| Formula | System | Functional | Remark | Mean distance from N to 4 Cu neighbours (for the defect's N) [Å] |
|---|---|---|---|---|
| cuprite cuprous oxide | O vacancy complexed with O-site N, defect charge -1, Cs symmetry, near-C3v geometry | RPBE at r²SCAN's lattice | the structure may be metastable in r2SCAN | 1.804 |